DFT results

Crystal  Theory  Sc-Cl distance in the transition state (breaking bond) [Å]  Al-Cl distance in the transition state (forming bond) [Å]  Magnitude of the transition state's imaginary frequency (rigid slab) [cm-1]  Net Bader charge on the adsorbate in the transition state [e]  Zero-point correction to the forward barrier [eV]
the reaction Al(CH3CH(CH2)CH3)2* + ScCl3* → Al(CH3CH(CH2)CH3)2Cl* + ScCl2* on Al/Sc-terminated Al3Sc(111)  rev-vdW-DF2  4.10  2.67  37  -0.78  -0.02